First-principles data

| Formula | Symmetry | System | Functional | Computed minimum direct band gap [eV] | experimental value |
|---|---|---|---|---|---|
| (110) zinc-blende aluminum phosphide surface | F-43m, No. 216 | 3.9 Å slab | r2SCAN0 | 4.155 | bulk AlP (F-43m): smallest direct gap 3.62 eV |
| (0001) corundum-type indium oxide surface | R-3c, No. 167 | 12.1 Å slab | HSE06@PBE | 2.681 | bulk In2O3 (cubic, Ia-3): band gap 2.8 eV |
| Bi3SbSe3Te3 | Cm, No. 8 | ultrathin sheet, thickness of 2 layers | DFT-LDA | 0.496 | - |
| (11-20) CdZnS2 surface | P3m1, No. 156 | 7.9 Å slab | DFT-LDA | 2.021 | - |